Computed values

* Co3Ni(111) surface (Pm-3m), 6.0 Å film: LDA+SOC magnetic moment 1.39 μB per atom
* ZrRuFeSn(110) surface (F-43m), 4.4 Å film: BEEF-vdW magnetic moment 0.38 μB per atom
* RuIr2Co2, thin film exposing the (0001) face, about 10 Å thick (on the ordered crystal's own axes), with Cu for the outermost Ir: PBEsol+SOC magnetic moment 0.45 μB per atom
* Co2PtNi3(010) surface (Amm2), 3.9 Å film: PBEsol+SOC magnetic moment 1.09 μB per atom
* Na3CoO2 (P42/mnm): HISS magnetic moment 0.33 μB per atom
* Fe2CoPdNi2, thin film exposing the (100) face, about 11 Å thick (on the ordered crystal's own axes), with Mn for the outermost Ni: r²SCAN magnetic moment 2.00 μB per atom
* MnFe3Ni (R3m): HSEsol magnetic moment 2.21 μB per atom
* BaAu2VSe4(010) surface (I222), 7.8 Å film: r²SCAN magnetic moment 0.12 μB per atom
* Y3Co2Ni (P4/mmm): GGA-PBEsol magnetic moment 0.14 μB per atom
* Mn2Fe5Co(100) surface (I4mm), 7.9 Å film: HSE magnetic moment 2.94 μB per atom
* Fe2TlSe2(100) surface (I4/mmm), 3.6 Å film: TM magnetic moment 1.12 μB per atom
* RhNi3(111) surface (Pm-3m), 8.2 Å film: r2SCAN+rVV10 magnetic moment 0.93 μB per atom